First-principles data

O at the Σ5 symmetric tilt grain boundary on the (210) plane with [001] tilt axis in fcc Rh, one solute atom per 0.81 nm² / r²SCAN (remark: this method missed its lab check) / ΔE_seg for the lowest-energy segregation site, bulk Rh interstitial reference (negative = attractive) -1.50 eV
O segregated to the coincidence interface between Rh(111) and N-terminated wurtzite AlN(0001̄), one solute atom per 0.75 nm², matched at 4:3 surface cells, rotated by 30°, AlN strained by -0.1% and -0.1% / RPBE (remark: not checked against measurements; an idealized interface, with no sites tried inside the AlN) / ΔE_seg for the lowest-energy segregation site, bulk Rh interstitial reference (negative = attractive) -1.38 eV
N at the coincidence interface between Rh(111) and N-terminated TiN(111), most stable interstitial site, one solute atom per 1.00 nm², matched at 16:13 surface cells, rotated by 13.9°, TiN strained by -0.4% and -0.4% / r²SCAN (remark: not checked against measurements; an idealized interface, with no sites tried inside the TiN) / energy of the segregated solute minus that of the solute on an interstitial site in bulk Rh -0.13 eV
N at the Rh(111)/Ti(0001) coincidence interface, one solute atom per 1.00 nm², matched at 16:13 surface cells, rotated by 13.9°, Ti strained by 1.6% and 1.6% / RPBE (remark: not checked against measurements; an idealized interface, with no sites tried inside the Ti; a lower, rearranged form isn't counted) / ΔE_seg for the lowest-energy segregation site, bulk Rh interstitial reference (negative = attractive) -3.49 eV